V$_{3}$GeC (space group Cmcm) was studied in r²SCAN+rVV10, where its rigidity modulus equals 109 GPa and its elastic modulus equals 279 GPa.

Within r²SCAN+U, V$_{3}$KSi$_{2}$O$_{9}$ (space group P6$_{3}$/mmc) is found to have a rigidity modulus of 64 GPa and an elastic modulus of 162 GPa.

Within r²SCAN, Pa$_{3}$LiO$_{8}$ (space group C2) is found to have a rigidity modulus of 63 GPa and an elastic modulus of 166 GPa.

In$_{3}$Hf$_{10}$Sb$_{3}$ (space group P$\bar{6}$2m) was studied in r²SCAN+rVV10, where its rigidity modulus equals 49 GPa and its elastic modulus equals 131 GPa.

Within r²SCAN, AlMg$_{14}$CuO$_{16}$ (space group Pmmm) is found to have a rigidity modulus of 122 GPa and an elastic modulus of 296 GPa.

Within r²SCAN, AuSi$_{15}$C$_{16}$ (space group I$\bar{4}$3m) is found to have a rigidity modulus of 180 GPa and an elastic modulus of 424 GPa.

Ba3PtZn2 (space group Pnma) was studied in r²SCAN, where its rigidity modulus equals 8 GPa and its elastic modulus equals 22 GPa.

Within r²SCAN+rVV10, TiSc$_{4}$N$_{5}$ (space group I4/mmm) is found to have a rigidity modulus of 181 GPa and an elastic modulus of 430 GPa.

Within r²SCAN, Mo$_{4}$Nb$_{5}$Ta$_{2}$ (space group C2/m) is found to have a rigidity modulus of 59 GPa and an elastic modulus of 162 GPa.

Zr$_{8}$C$_{4}$O (space group P$\bar{4}$m2) was studied in r²SCAN, where its rigidity modulus equals 107 GPa and its elastic modulus equals 264 GPa.

Within r²SCAN, Y2HfN3 (space group P-3m1) is found to have a rigidity modulus of 151 GPa and an elastic modulus of 363 GPa.

Within r²SCAN, YRh16Pt7 (space group Cm) is found to have a rigidity modulus of 119 GPa and an elastic modulus of 309 GPa.